Computed values

Within RPBE//rev-vdW-DF2, the gas-to-solid reaction forming one Al₃Ta(s) from Ta(CH₃)₃Cl₂(g) and 3 Al(CH₃)₃(g), with 5 C₂H₆(g) and 2 CH₃Cl(g) as by-products (remark: this method missed its lab check, putting depositions too far uphill) is found to have a reaction energy (electronic) of -2.62 eV, a free energy change of the reaction at 200 °C, 1 bar of each gas of -2.70 eV, a free energy change of the reaction at 300 °C, 1 bar of each gas of -2.80 eV and a free energy change of the reaction at 400 °C, 1 bar of each gas of -2.87 eV.
the aqueous cleavage of the In-O bond of In(OH)2(H2O)-OIn(OH)2(H2O) (a cluster model of In2O3) by H2PO4⁻ (3 further explicit waters, etchant at 1 mol/L, a path on which the metal first binds the new group) was studied in PBE0-D3(BJ)/SMD//B3LYP-D4 (remark: this method missed its lab check; includes the metal's uptake of water; the metal may hold too few waters; forms with a further bridge, which can be much lower, were left out), where its free energy of the pre-reaction complex with respect to the isolated reactants at 25 °C equals -44.9 kJ/mol, its Gibbs energy of activation Δ‡G for TS1 measured from the isolated reactants (formation of the In-O bond, 25 °C) equals -32.3 kJ/mol, its Gibbs free energy at 25 °C of intermediate Int1 (after the metal binds a new ligand other than water, before bond cleavage) referenced to the infinitely separated reactants equals -82.0 kJ/mol, its relative Gibbs energy of TS2 (In-O formation and H transfer, 25 °C, separated reactants = 0) equals -78.3 kJ/mol, its Gibbs energy of the 2nd intermediate with respect to the infinitely separated reactants at 25 °C (bond retained, new group other than water coordinated to the metal) equals -80.8 kJ/mol and its relative Gibbs energy of TS3 (In-O scission, 25 °C, separated reactants = 0) equals -38.7 kJ/mol.
A Si atom (bonded to 3 Si at 2.34 to 2.37 Å; 0.0 Å from the defect's centre; 0.3 Å into the Si from the interface) at a Si dangling bond (backed by three Si, a model of the Pb1 centre) (charge -1; 0.3 Å into the Si from the interface) in a stack of nitrogen-containing SiO₂ on the (001) surface of silicon was studied in PBEsol ΔSCF on HSE06 geometries (remark: atoms' shifts narrowly missed their lab check; one small model of the interface; the frozen core made Si's shifts 12% too large in test molecules), where its ΔEB(Si 2p) relative to the same atom in the defect-free system equals -1.44 eV, its Si 2p core-level shift in the initial-state approximation, with respect to the same atom in the absence of the defect equals -1.18 eV and its Si 2p chemical shift due to final-state effects, relative to the same atom in the defect-free system equals -0.26 eV.
Within r2SCAN+rVV10//rev-vdW-DF2, Mo(C₆H₆)₂ adsorbed on NH-precovered Mo(110) with 4.6 NH per nm² (periodic surface cell of 1.75 square nanometres) (remark: the same calculation in rev-vdW-DF2 missed its lab check on clean surfaces) is found to have an energy of adsorption (negative = exothermic) of -1.64 eV and a change in adsorption energy relative to the clean surface (positive = weaker binding) of 0.64 eV.
The reaction O-H* + Ru(chd)(CO)3 → O-Ru(CO)3(chd·H)* (Ru(chd)(CO)3 = tricarbonyl(1,3-cyclohexadiene)ruthenium) on methylated amorphous SiO₂ with 2.8 Si-CH₃/nm² and 1.4 OH/nm² (model of SiOCH) (surface cell area 1.45 nm², p = 10 Pa) was studied in transition-state theory on HSE06-D3(BJ)//r2SCAN+rVV10 (remark: r2SCAN+rVV10 missed its lab check on sticking probabilities; one patch of a glass that a learned potential made; the product can fall back, so it assumes a further step that takes 1 s; the slab may have a lower form), where its log10 of the net turnover frequency in s⁻¹ at 150 °C, neglecting competing reactions equals -12.3, its log10 of the net turnover frequency in s⁻¹ at 250 °C, neglecting competing reactions equals -12.9, its log10 of the net turnover frequency in s⁻¹ at 350 °C, neglecting competing reactions equals -13.4 and its log10 of the net turnover frequency in s⁻¹ at 450 °C, neglecting competing reactions equals -13.7.
Within ωB97M-V//ωB97X-D3(BJ), gaseous Ni(CO)3(NCMe) (name: (acetonitrile)tricarbonylnickel) (remark: not checked against measurements) is found to have a VDE (anion optimizes to a loose complex of fragments) of 1.47 eV.
the N_O defect in a-In-Ga-O (In/Ga = 1/5) (at an O site with original bond lengths of 1.83 and 1.85 Å (Ga–O) and 2.13 Å (In–O)) was studied in HISS (remark: a learned potential made the glass; not checked against measurements, and a related check on crystals missed; one site in one model), where its (+/-) CTL below the CBM equals 1.93 eV and its (+/-) CTL above the VBM equals 2.34 eV.
the gas-phase dissociation Si(vinyl)Cl⁻ → Si(vinyl)⁻ + Cl was studied in ωB97M-V//ωB97X-D3(BJ) (remark: not checked against measurements), where its dissociation energy (T = 0 K) equals 4.65 eV.
Within B3LYP-D4/C-PCM with no outer waters, Zn(C₃H₆NO₂)(H₂O)₄⁺ (aq) (octahedral, singlet, ligand bound by 1 amine N and 1 carboxyl O; ligand, in any protonation state: β-alaninate) is found to have a bond distance d(O–H) for the H with the most positive atomic charge of 0.971 Å, a ZPE of 513.4 kJ/mol and a Zn coordination number of 6.
Within r2SCAN+rVV10, wurtzite GaN with Sc on 25% of the cation sites ((0001) film at +1% biaxial strain, one quasi-random Ga36Sc12N48 cell, single domain) (remark: this method missed its lab check) is found to have a d33,f along the film normal of 7.29 pm/V.
GaAs (F-43m) with Cd replacing 3.12% of the Ga atoms (6.9×10²⁰ cm⁻³) (periodically repeated neutral dopants, lattice constants fixed at the undoped r2SCAN values, no SOC) was studied in HSE06 on r2SCAN geometries (remark: this method missed its lab check), where its optical band gap widening of the undoped host with the same number of holes in the rigid-band model equals 0.437 eV, its rigid-band m*_opt of the dopant-free host at matched hole concentration equals 0.403 m₀ and its ħω_p (unscreened, undoped host in the RBA, equal hole density) equals 1.53 eV.
Within RPBE + a wind-force scattering model, the jump of one solute In atom into a neighboring Ta vacancy in Ta in Im-3m (2.86 Å jump with fractional vector 0.5, 0.5, 0.5) (remark: the same calculation in r2SCAN missed its lab check; its sign is often wrong in transition metals) is found to have a wind effective valence times resistivity, K, with the current parallel to the atomic jump (negative sign for a wind force along the electron flow) of 85 μΩ cm.
the gas-phase electron-impact dissociative ionization RuCl(NH₂) + e⁻ → Cl⁺ + Ru(NH₂) + 2e⁻ was studied in CCSD(T)//ωB97X-D3(BJ) (remark: not checked against measurements), where its thermochemical threshold at 0 K equals 17.08 eV.
Within B2GP-PLYP-D3(BJ)//ωB97X-D3(BJ), dissociative electron ionisation of isolated Hf(SiCl₃)Cl₃ (products: HfCl₃, SiCl₃⁺, 2 e⁻) (remark: not checked against measurements) is found to have a thermochemical threshold at 0 K of 10.71 eV.
The reaction BH3(g) → BH2* + H* (dissociative adsorption) at the two atoms of one dimer (bare Ge and bare Ge) on clean Si0.5Ge0.5(001)-2×1, strained to the lattice of Si (−2.0%) (2.36 nm² cell) was studied in r2SCAN+rVV10 (remark: one random arrangement of the alloy), where its R(B-Ge) in the transition-state geometry, new bond equals 2.02 Å, its R(H-Ge) in the transition-state geometry, new bond equals 1.58 Å, its d(B–H) at the TS (bond cleaved) equals 1.90 Å and its lower-bound estimate of the transition structure's imaginary frequency equals 388 cm⁻¹.
Within ωB97M-V//ωB97X-D3(BJ), the gas-phase unimolecular decomposition of the SeH(CF₃) cation to Se(CF₃) + H⁺ (remark: not checked against measurements) is found to have a dissociation energy (T = 0 K) of 6.75 eV.